At the DFT-LDA level, GaIn4NAs4 [#107] (remark: doubtful) shows a D(E) averaged from about 0.2 eV below to about 0.2 eV above EF of 0.428 states/eV per atom.

At the r2SCAN+D3(BJ) level, Mo2W [#12] (+5.4% [010]/[001] shear strain) shows a D(E) averaged from about 0.2 eV below to about 0.2 eV above EF of 0.505 states/eV per atom.

According to PBE+D3(BJ), VSnSSe3 [P3m1] has a D(E) averaged from about 0.2 eV below to about 0.2 eV above EF of 0.339 states/eV per atom, a spin polarization around the Fermi energy of 72.87 % and a largest local spin magnetic moment μ_spin of 1.199 Bohr magnetons.

According to r2SCAN+SOC, Rh2Th [#194] (external pressure of 6 GPa) has a D(E) averaged from about 0.2 eV below to about 0.2 eV above EF of 0.238 states/eV per atom.

At the r2SCAN meta-GGA level, CrHfC [#156] (at the lattice parameters of HfMoC) shows a D(E) averaged from about 0.2 eV below to about 0.2 eV above EF of 0.393 states/eV per atom, a Fermi velocity averaged over the Fermi surface of 2.877 10⁵ m/s, a spin polarization around the Fermi energy of -45.49 % and a largest local spin magnetic moment μ_spin of 2.382 Bohr magnetons.

According to WC, KNi2PBr [I4mm] (at 4 GPa) has a D(E) averaged from about 0.2 eV below to about 0.2 eV above EF of 0.696 states/eV per atom.

At the DFT (PBE) level, NiFeP [#6] (ε_biax = -1% in the (010) plane) (remark: doubtful) shows a D(E) averaged from about 0.2 eV below to about 0.2 eV above EF of 0.399 states/eV per atom and a spin polarization around the Fermi energy of -51.83 %.

At the DFT (PBEsol) level, VTiBa2S6 [#164] (remark: doubtful) shows a D(E) averaged from about 0.2 eV below to about 0.2 eV above EF of 0.319 states/eV per atom, a spin polarization around the Fermi energy of 38.75 % and a largest local spin magnetic moment μ_spin of 0.235 Bohr magnetons.

According to DFT (PBE), VZr2 [#187] has a D(E) averaged from about 0.2 eV below to about 0.2 eV above EF of 1.310 states/eV per atom.

According to DFT (PBE), tetragonal Pt2Si (+3.6% [100] uniaxial strain) has a D(E) averaged from about 0.2 eV below to about 0.2 eV above EF of 0.283 states/eV per atom, a Fermi velocity averaged over the Fermi surface of 9.422 10⁵ m/s, a strain energy per atom of 8.730 meV per atom and a uniaxial stress (tension positive) of 5.050 GPa.

At the DFT-LDA level, A15 Nb3Ge (remark: doubtful: the average over energy may be far from the value at the Fermi level itself, and can even change the other way) shows a D(E) averaged from about 0.2 eV below to about 0.2 eV above EF of 1.433 states/eV per atom.

At the PBE+D3(BJ) level, TiHfSe4 [#164] shows a D(E) averaged from about 0.2 eV below to about 0.2 eV above EF of 0.200 states/eV per atom.

At the WC level, La2FeNiGa4 [Amm2] shows a D(E) averaged from about 0.2 eV below to about 0.2 eV above EF of 0.744 states/eV per atom, a spin polarization around the Fermi energy of -8.34 % and a largest local spin magnetic moment μ_spin of 1.902 Bohr magnetons.

According to r2SCAN meta-GGA, Au2SiPSb [Amm2] has a D(E) averaged from about 0.2 eV below to about 0.2 eV above EF of 0.364 states/eV per atom.

At the r2SCAN+rVV10 level, Ru2V3Nb3 [#160] shows a D(E) averaged from about 0.2 eV below to about 0.2 eV above EF of 0.631 states/eV per atom.

At the r2SCAN+rVV10 level, VBiSe4 [#8] (external pressure of 2 GPa) shows a D(E) averaged from about 0.2 eV below to about 0.2 eV above EF of 0.482 states/eV per atom, a spin polarization around the Fermi energy of 4.85 % and a largest local spin magnetic moment μ_spin of 1.052 Bohr magnetons.

According to AM05, ZrIr4Ga [F-43m] has a D(E) averaged from about 0.2 eV below to about 0.2 eV above EF of 1.007 states/eV per atom.

According to SCAN, TiHfCSi [#160] (ε_biax = +1.5% in the (0001) plane) has a D(E) averaged from about 0.2 eV below to about 0.2 eV above EF of 0.412 states/eV per atom and a Fermi velocity averaged over the Fermi surface of 4.920 10⁵ m/s.

At the DFT (PBEsol) level, TaSiGe [#22] shows a D(E) averaged from about 0.2 eV below to about 0.2 eV above EF of 0.356 states/eV per atom.

At the DFT (PBE) level, InPd2Sb [#51] shows a D(E) averaged from about 0.2 eV below to about 0.2 eV above EF of 0.357 states/eV per atom.

According to optB88-vdW, WMo [Ama2] (+1.6% biaxial strain in the (010) plane, other dimensions held) has a D(E) averaged from about 0.2 eV below to about 0.2 eV above EF of 0.439 states/eV per atom.

According to TPSS, RuTiPb2O6 [#123] has a D(E) averaged from about 0.2 eV below to about 0.2 eV above EF of 0.281 states/eV per atom, a spin polarization around the Fermi energy of 13.61 % and a largest local spin magnetic moment μ_spin of 0.966 Bohr magnetons.

According to PBE+D3(BJ), TiWSSe3 [#156] has a D(E) averaged from about 0.2 eV below to about 0.2 eV above EF of 0.283 states/eV per atom.

At the optB88-vdW level, HfTi2N3 [P-3m1] shows a D(E) averaged from about 0.2 eV below to about 0.2 eV above EF of 0.354 states/eV per atom.